Simulation summary

1. clean molybdenum (110) versus OH-terminated amorphous SiO2 (4.1 OH/nm²), initial uptake of Mo(C6H6)2 after the inhibitor acetic acid (100 Pa; a layer with a one-molecule gap in each cell wherever it stays), precursor pressure at the surface 10 Pa: transition-state theory on optB88-vdW//r2SCAN+rVV10 (no better than guessing on published processes) (remark: r2SCAN+rVV10 missed its lab check on sticking probabilities; first steps on ideal surfaces, not a film's selectivity; one patch of a glass that a learned potential made; the slab has a lower form; this approach missed its lab check on selectivity; uptake on SiO2 is rough) log10 of the Mo(110)/SiO2 uptake rate ratio at 150 °C 14.5